DFT results

According to r²SCAN, YAu2O4 [C2/c] has a ΔE_f of -1.5 eV atom⁻¹.

According to r²SCAN, Na3AgF7 [Cm] has a ΔE_f of -2.1 eV atom⁻¹.

At the r²SCAN level, Mg3Mn2Ga [Fd-3m] shows a ΔE_f of -0.1 eV atom⁻¹.

According to r²SCAN, the Fe-Pd-Al compound Fe2Pd6Al [Fmmm] has a ΔE_f of -0.4 eV atom⁻¹.

At the r²SCAN level, BaLaPt2As2 [P-3m1] shows a ΔE_f of -1.3 eV atom⁻¹.

According to r²SCAN, the Hf-V-Al compound HfVAl [Imma] has a ΔE_f of -0.3 eV atom⁻¹.

At the r²SCAN level, the rubidium strontium plutonium oxide Rb2SrPu2O7 [I4/mmm] shows a ΔE_f of -2.8 eV atom⁻¹.

According to r2SCAN+rVV10, USCl3 [Imma] has a ΔE_f of -1.8 eV atom⁻¹.

At the r²SCAN level, the magnesium rhodium iridium boride Mg2RhIr5B2 [P4/mbm] shows a ΔE_f of -0.4 eV atom⁻¹.

According to r²SCAN, the La-Ir-Sn compound La2IrSn4 [Amm2] has a ΔE_f of -0.7 eV atom⁻¹.

According to r²SCAN, the titanium iron boride TiFe2B2 [I4/mmm] has a ΔE_f of -0.5 eV atom⁻¹.

At the r²SCAN level, Sr2Mg3Rh2 [C2/m] shows a ΔE_f of -0.3 eV atom⁻¹.

At the r²SCAN level, LaY(AsO4)2 [I-4] shows a ΔE_f of -2.6 eV atom⁻¹.

At the r²SCAN level, the Y-Rh-Pt-In compound YRhPtIn [F-43m] shows a ΔE_f of -0.9 eV atom⁻¹.

According to r²SCAN, Ni6GeSb [Pmm2] has a ΔE_f of -0.1 eV atom⁻¹.

According to r²SCAN, ScPd6Bi [P4/mmm] has a ΔE_f of -0.6 eV atom⁻¹.

According to r2SCAN+rVV10, Sb(SH)S [Pnma] has a ΔE_f of -0.3 eV atom⁻¹.

According to r2SCAN+rVV10, C12H5Cl2F4Hg2NO2 [P21] has a ΔE_f of -0.3 eV atom⁻¹.

At the r2SCAN+rVV10 level, C24H18CuN8O2 [P-1] shows a ΔE_f of 0.0 eV atom⁻¹.

At the r2SCAN+U level, Na2Ni(SeO4)2 [P-1] shows a ΔE_f of -1.3 eV atom⁻¹.

According to r²SCAN, the tantalum vanadium nitride TaV2N [C2/m] has a ΔE_f of -0.8 eV atom⁻¹.

According to r²SCAN, Au6Ge2Sb [C2/m] has a ΔE_f of 0.1 eV atom⁻¹.

At the r²SCAN level, Sc2Ir3Ga [P63/mmc] shows a ΔE_f of -0.9 eV atom⁻¹.

At the r²SCAN level, the Sc-Rh-In compound Sc4RhIn12 [Im-3m] shows a ΔE_f of -0.4 eV atom⁻¹.

According to r2SCAN+rVV10, Cs4GeTe6 [P21/c] has a ΔE_f of -0.9 eV atom⁻¹.

At the r²SCAN level, the neodymium indium germanide Nd2InGe2 [P4/mbm] shows a ΔE_f of -0.8 eV atom⁻¹.

At the r²SCAN level, the Mg-Pd-Pt compound Mg4PdPt15 [P4/mmm] shows a ΔE_f of -0.5 eV atom⁻¹.

According to r²SCAN, the lanthanum zinc germanide La2ZnGe3 [Pmm2] has a ΔE_f of -0.8 eV atom⁻¹.

At the r²SCAN level, the Mg-Rh-Zn compound Mg5Rh6Zn [Immm] shows a ΔE_f of -0.5 eV atom⁻¹.

According to r2SCAN+rVV10, C4H16CaCl2N8O4 [P21/c] has a ΔE_f of -0.8 eV atom⁻¹.

According to r²SCAN, Hf2IrPd [Fm-3m] has a ΔE_f of -0.8 eV atom⁻¹.

At the r²SCAN level, the Fe-Co compound FeCo3 [P63/mmc] shows a ΔE_f of 0.1 eV atom⁻¹.